Computed values

According to r²SCAN+D4, C₄H₄I₂ (P1̄) has a theoretical smallest direct band-gap energy E_g,dir of 3.02 eV.

According to r²SCAN+rVV10, Ca3AsI3 (I4132) has an E_f of -1.76 eV per atom.

According to r²SCAN, MnNbF₆ (P1̄) has a net magnetization of 0.00 Bohr magnetons per atom.

According to PBE, KAuSe₂ (P4/mbm) has an E_f of -0.60 eV per atom.